When H-adsorbed wurtzite ZnO(10-10) (11.9 atoms/nm², initially bare) (surface area of 1.34 nm² per cell) is calculated with rev-vdW-DF2//r2SCAN+rVV10, the change in the vacuum level from the unmodified surface, with potentials aligned deep in the slab is 0.55 eV. We ran RPBE//r2SCAN+rVV10 on hydroxylated m-HfO2(001) [7.6 bridging OH nm⁻², 1.9 OH nm⁻² → Br] (surface area of 1.05 nm² per cell) and found that its change in the vacuum level from the unmodified surface, with potentials aligned deep in the slab is 0.54 eV. When initially bare β-Si3N4(10-10), after replacing 0.8 N per nm² by 3 F each (1.32 nm² cell) is calculated with HSE06//r2SCAN+rVV10 (remark: a rebuilt layer, which a real surface needn't reach), the change in the vacuum level from the unmodified surface, with potentials aligned deep in the slab is 0.19 eV. When the hydrogen-terminated (100) surface of Si0.5Ge0.5 in the 2×1 reconstruction, each dimer atom singly capped, following adsorption of 3.3 oxygen atoms per square nanometer (surface area of 1.23 nm² per cell) is calculated with HSE06//r2SCAN+rVV10 (remark: a rebuilt layer, which a real surface needn't reach; one random arrangement of the alloy; r2SCAN+rVV10 missed its lab check on level shifts), the change in the vacuum level from the unmodified surface, with potentials aligned deep in the slab is 0.08 eV. When hydroxylated m-ZrO2(-111) [4.5 bridging OH nm⁻², 1.5 OH nm⁻² → Cl] (surface area of 1.33 nm² per cell) is calculated with RPBE//r2SCAN+rVV10, the change in the vacuum level from the unmodified surface, with potentials aligned deep in the slab is 0.58 eV. When the initially bare anatase TiO2(101) surface at an adsorbed HF coverage of 2.6 nm⁻² (surface area of 1.16 nm² per cell) is calculated with r2SCAN+rVV10, the change in the vacuum level from the unmodified surface, with potentials aligned deep in the slab is 0.07 eV. When GaN(0001), with OH on three in four of the top Ga atoms and H2O on the rest, after replacing 1.0 OH per nm² by F (1.05 nm² cell) is calculated with HSE06//r2SCAN+rVV10 (remark: the polar slab has an unscreened field; the starting surface has a lower form), the change in the vacuum level from the unmodified surface, with potentials aligned deep in the slab is 0.17 eV. We ran rev-vdW-DF2//r2SCAN+rVV10 on AlN(10-10), with one NH2 on each top Al and one H on each top N, after adsorbing 8.6 HCl per nm² (surface area of 0.93 nm² per cell) and found that its change in the vacuum level from the unmodified surface, with potentials aligned deep in the slab is 1.80 eV. When the silicon (110) surface, fully hydrogen-terminated with one H per top Si atom, after adsorbing 1.6 HF per nm² (surface area of 1.25 nm² per cell) is calculated with rev-vdW-DF2//r2SCAN+rVV10 (remark: a rebuilt layer, which a real surface needn't reach; r2SCAN+rVV10 missed its lab check on level shifts), the change in the vacuum level from the unmodified surface, with potentials aligned deep in the slab is 0.36 eV. When originally adsorbate-free amorphous Al2O3 following an uptake of 14.4 HF per nm² (surface area of 1.11 nm² per cell) is calculated with rev-vdW-DF2//r2SCAN+rVV10 (remark: a rebuilt layer, which a real surface needn't reach; one patch of a glass that a learned potential made; the slab may be too thin), the change in the vacuum level from the unmodified surface, with potentials aligned deep in the slab is -0.10 eV. We ran HSE06//r2SCAN+rVV10 on initially clean bixbyite In2O3(111) after adsorption of 6.8 HF/nm² (surface area of 1.78 nm² per cell) (remark: a rebuilt layer, which a real surface needn't reach) and found that its change in the vacuum level from the unmodified surface, with potentials aligned deep in the slab is 0.12 eV. We ran HSE06//r2SCAN+rVV10 on hydroxylated rutile SnO2(110), with 4.7 terminal OH and 4.7 bridging OH per nm², after replacing 7.0 OH per nm² by Cl (surface area of 1.29 nm² per cell) (remark: sensitive to the slab's thickness) and found that its change in the vacuum level from the unmodified surface, with potentials aligned deep in the slab is 1.09 eV.